1. tetragonal LaNb$_{2}$Al$_{4}$ intermetallic (space group #139): PBEsol D$_{calc}$ 5.432 g/cc, mean nearest-neighbour distance 2.746 Å, unit-cell parameter a 7.019 Å, c-axis lattice parameter 5.369 Å, mean distance between the lanthanum site and the 20 closest atoms 3.431 Å
2. tetragonal Ir$_{2}$Co$_{4}$PtGeSi$_{4}$ (space group #107): PBEsol D$_{calc}$ 11.61 g/cc, mean nearest-neighbour distance 2.406 Å, unit-cell parameter a 3.913 Å, c-axis lattice parameter 18.69 Å, mean distance between the iridium site and the 13 closest atoms 2.699 Å
3. tetragonal Ta$_{4}$Os intermetallic (space group #87): r2SCAN D$_{calc}$ 17.77 g/cc, mean nearest-neighbour distance 2.771 Å, unit-cell parameter a 7.318 Å, c-axis lattice parameter 3.189 Å, mean distance between the osmium site and the 8 closest atoms 2.771 Å
4. tetragonal strontium rhodium platinum silicide Sr$_{2}$RhPtSi$_{2}$ (space group #115): r2SCAN D$_{calc}$ 5.943 g/cc, mean nearest-neighbour distance 2.681 Å, unit-cell parameter a 4.033 Å, c-axis lattice parameter 9.093 Å, mean distance between the platinum site and the 4 closest atoms 2.419 Å
5. trigonal barium ruthenium iron sulfide Ba$_{3}$RuFe$_{2}$S$_{9}$ (space group #164): PBEsol D$_{calc}$ 4.992 g/cc, mean nearest-neighbour distance 2.516 Å, unit-cell parameter a 6.588 Å, c-axis lattice parameter 8.083 Å, mean distance between the sulfur site and the 2 closest atoms 2.331 Å
6. monoclinic magnesium tin selenide MgSnSe$_{2}$ (space group #12): r2SCAN D$_{calc}$ 5.174 g/cc, mean nearest-neighbour distance 2.822 Å, unit-cell parameter a 13.48 Å, unit cell dimension b 4.066 Å, c-axis lattice parameter 7.171 Å, β (conventional cell) 100.5 °
7. trigonal Ga$_{4}$N$_{2}$PAs (space group #156): r2SCAN D$_{calc}$ 5.301 g/cc, mean nearest-neighbour distance 2.082 Å, unit-cell parameter a 3.549 Å, c-axis lattice parameter 11.85 Å
8. triclinic ZnIn$_{3}$AsTe$_{4}$ (space group #1), P1 order with 39% unlike pairs: HSE06 D$_{calc}$ 5.558 g/cc, mean nearest-neighbour distance 2.658 Å, unit-cell parameter a 7.585 Å, unit cell dimension b 7.590 Å, c-axis lattice parameter 11.59 Å
9. monoclinic molybdenum chromium nitride Mo$_{5}$CrN$_{6}$ (space group #12): r2SCAN D$_{calc}$ 8.614 g/cc, mean nearest-neighbour distance 2.095 Å, unit-cell parameter a 5.585 Å, unit cell dimension b 8.858 Å, c-axis lattice parameter 5.019 Å, β (conventional cell) 107.0 °
10. CoAg2Cu (space group P4/mmm): r2SCAN D$_{calc}$ 9.709 g/cc, mean nearest-neighbour distance 2.721 Å, unit-cell parameter a 2.730 Å, c-axis lattice parameter 7.763 Å, mean distance between the silver site and the 12 closest atoms 2.735 Å
11. orthorhombic CoPt$_{2}$Ni$_{5}$ intermetallic (space group #65): PBEsol D$_{calc}$ 13.22 g/cc, mean nearest-neighbour distance 2.534 Å, unit-cell parameter a 5.097 Å, unit cell dimension b 7.187 Å, c-axis lattice parameter 5.093 Å, mean distance between the platinum site and the 12 closest atoms 2.545 Å
12. orthorhombic Al$_{4}$NP$_{2}$Sb (space group #46): r2SCAN D$_{calc}$ 3.280 g/cc, mean nearest-neighbour distance 2.189 Å, unit-cell parameter a 7.597 Å, unit cell dimension b 7.616 Å, c-axis lattice parameter 10.70 Å